1. RbMg4ScAs4 (space group P2/m): PBEsol lowest Γ-point phonon frequency excluding acoustic modes (imaginary reported as negative) 37.67 cm-1
2. HfAl2 (space group Fd-3m): PET-OMat-S (machine-learned potential) lowest Γ-point phonon frequency excluding acoustic modes (imaginary reported as negative) 109.5 cm-1
3. Nb2CGe MAX phase: PET-OMat-S (machine-learned potential) lowest Γ-point phonon frequency excluding acoustic modes (imaginary reported as negative) 91.46 cm-1
4. Mg4Sb2O9 (space group P-3c1): PET-MAD-S 1.6 (machine-learned potential) lowest Γ-point phonon frequency excluding acoustic modes (imaginary reported as negative) 95.55 cm-1
5. GaIn2AsSb2 (space group P3m1): MACE-MPA-0 (machine-learned potential) lowest Γ-point phonon frequency excluding acoustic modes (imaginary reported as negative) 37.61 cm-1
6. ordered Cd0.5Zn0.5Te (space group P-4m2), uniaxial strain ∥ [100]: -0.5%: bond-order (force field) lowest Γ-point phonon frequency excluding acoustic modes (imaginary reported as negative) 89.09 cm-1
7. AlCNi3 (space group Pm-3m): MACE-MPA-0 (machine-learned potential) lowest Γ-point phonon frequency excluding acoustic modes (imaginary reported as negative) 54.40 cm-1
8. Ni2AsBr (space group P-4m2): MACE-MPA-0 (machine-learned potential) lowest Γ-point phonon frequency excluding acoustic modes (imaginary reported as negative) 80.23 cm-1
9. Li2TaSbO6 (space group R3), shear strain of +3% between the [0001] and [11-20] directions: PBEsol lowest Γ-point phonon frequency excluding acoustic modes (imaginary reported as negative) 164.8 cm-1, ε∞ (isotropic average) 4.640, long-wavelength refractive index n∞ averaged over polarisation directions 2.154
10. KBr, sheet: PET-MAD-S 1.6 (machine-learned potential) lowest Γ-point phonon frequency excluding acoustic modes (imaginary reported as negative) 34.02 cm-1
11. InGa2YN4 (space group P-42m): SevenNet-0 (machine-learned potential) lowest Γ-point phonon frequency excluding acoustic modes (imaginary reported as negative) 120.6 cm-1
12. NaGa4 (space group I4/mmm), uniaxial strain ∥ [001]: +0.5%: PBEsol lowest Γ-point phonon frequency excluding acoustic modes (imaginary reported as negative) 57.89 cm-1